Simulation summary

transition state for the gas-phase protolysis reaction GeH4 + H2O2 → GeH3OOH + H2, singlet PES / ωB97X-D3(BJ) / magnitude of the imaginary frequency: 1331 cm-1 / total Hirshfeld charge on the first reactant's atoms: 0.03 e
transition state for the gas-phase protolysis reaction Nb(CH3)3Cl2 + HCOOH → Nb(HCOO)(CH3)3Cl + HCl, singlet PES / ωB97X-D3(BJ) / magnitude of the imaginary frequency: 231 cm-1 / total Hirshfeld charge on the first reactant's atoms: 0.05 e
transition state of the gas-phase silylation Ru(C2H5)Cp(CO)2 + SiH2Cl2 → Ru(SiHCl2)Cp(CO)2 + C2H6, singlet PES / ωB97X-D3(BJ) / magnitude of the imaginary frequency: 39 cm-1 / Ru-H distance (additional bond between the two reactants): 1.58 Å / Ru-H Mayer bond order (additional bond between the two reactants): 0.57 / C-Si distance (additional bond between the two reactants): 2.97 Å / C-Si Mayer bond order (additional bond between the two reactants): 0.14 / total Hirshfeld charge on the first reactant's atoms: 0.12 e
transition state for the gas-phase protolysis reaction Si(CH3)(OCH3)3 + CH3OH → Si(OCH3)4 + CH4, singlet PES / ωB97X-D3(BJ) / magnitude of the imaginary frequency: 1247 cm-1 / Si-H distance (additional bond between the two reactants): 1.84 Å / Si-H Mayer bond order (additional bond between the two reactants): 0.15 / total Hirshfeld charge on the first reactant's atoms: -0.02 e
the transition state of the gas-phase oxidative addition Ir(hfac)(CO)2 + SiH2Cl2 → IrH(SiHCl2)(hfac)(CO)2, singlet path; hfac: hexafluoroacetylacetonate / ωB97X-D3(BJ) / magnitude of the imaginary frequency: 132 cm-1 / total Hirshfeld charge on the first reactant's atoms: 0.06 e
transition state for the gas-phase protolysis reaction MoBr4 + HCl → MoBr3Cl + HBr, on the triplet surface / ωB97X-D3(BJ) / magnitude of the imaginary frequency: 189 cm-1 / total Hirshfeld charge on the first reactant's atoms: -0.20 e / net spin population on the first reactant's atoms: 1.98
the transition state of the gas-phase silylation Ti(CH3)2Cp2 + SiH4 → Ti(SiH3)(CH3)2Cp + CpH, singlet path / ωB97X-D3(BJ) / magnitude of the imaginary frequency: 127 cm-1 / Ti-H distance (additional bond between the two reactants): 1.98 Å / Ti-H Mayer bond order (additional bond between the two reactants): 0.17 / C-Si distance (additional bond between the two reactants): 2.57 Å / C-Si Mayer bond order (additional bond between the two reactants): 0.14 / total Hirshfeld charge on the first reactant's atoms: 0.07 e
transition state of the gas-phase abstraction SiH(N(CH3)2)3 + CH3 → Si(N(CH3)2)3 + CH4, on the doublet surface / ωB97X-D3(BJ) / magnitude of the imaginary frequency: 1192 cm-1 / total Hirshfeld charge on the first reactant's atoms: 0.06 e / net spin population on the first reactant's atoms: 0.40